LaFeAl₂O₆ (I-42m)
functional: LDA
remark: not the ground state
largest spin moment on one atom: 3.804 μB